Crystal, Space group, Method, Result
MoCoB, "Pnma, no. 62", r²SCAN, centroid of the Mo-projected phonon DOS 215 1/cm; centroid of the Co-projected phonon DOS 262 1/cm; centroid of the B-projected phonon DOS 527 1/cm
Sr4NiO6, "R-3c, no. 167", r²SCAN+U, centroid of the Sr-projected phonon DOS 150 1/cm; centroid of the Ni-projected phonon DOS 324 1/cm; centroid of the O-projected phonon DOS 378 1/cm
TmAgSe2, "P212121, no. 19", r²SCAN, centroid of the Ag-projected phonon DOS 68 1/cm; centroid of the Tm-projected phonon DOS 95 1/cm; centroid of the Se-projected phonon DOS 141 1/cm
Hg2ZnTe3, Cc, r²SCAN+rVV10, average phonon frequency 98 1/cm; Debye temperature from the first moment of the phonon density of states 188 K; largest frequency gap in the phonon band structure 21 1/cm; zero-point energy correction 18.3 meV per atom; specific heat at constant volume at 298 K 0.172 J/g·K
SrGeSe2, "Pmc21, no. 26", r²SCAN+rVV10, centroid of the Sr-projected phonon DOS 115 1/cm; centroid of the Ge-projected phonon DOS 137 1/cm; centroid of the Se-projected phonon DOS 129 1/cm
Y3Sc2Ga3O12 garnet, -, r²SCAN, centroid of the Y-projected phonon DOS 176 1/cm; centroid of the Sc-projected phonon DOS 301 1/cm; centroid of the Ga-projected phonon DOS 255 1/cm; centroid of the O-projected phonon DOS 445 1/cm
GdPt2Si2, "P4/nmm, no. 129", r²SCAN, centroid of the Gd-projected phonon DOS 100 1/cm; centroid of the Pt-projected phonon DOS 103 1/cm; centroid of the Si-projected phonon DOS 306 1/cm
MgNiGe, "Pnma, no. 62", r²SCAN, centroid of the Mg-projected phonon DOS 220 1/cm; centroid of the Ni-projected phonon DOS 166 1/cm; centroid of the Ge-projected phonon DOS 174 1/cm
K2SO3, "P-3m1, no. 164", r²SCAN, centroid of the K-projected phonon DOS 124 1/cm; centroid of the S-projected phonon DOS 503 1/cm; centroid of the O-projected phonon DOS 405 1/cm
KIn(TeO3)2, Pnma, r²SCAN, centroid of the K-projected phonon DOS 130 1/cm; centroid of the In-projected phonon DOS 167 1/cm; centroid of the Te-projected phonon DOS 180 1/cm; centroid of the O-projected phonon DOS 409 1/cm
TmHg, "Pm-3m, no. 221", r²SCAN, centroid of the Tm-projected phonon DOS 83 1/cm; centroid of the Hg-projected phonon DOS 57 1/cm
Sr2Ti6O13, "C2/m, no. 12", r²SCAN+U, centroid of the Sr-projected phonon DOS 96 1/cm; centroid of the Ti-projected phonon DOS 314 1/cm; centroid of the O-projected phonon DOS 416 1/cm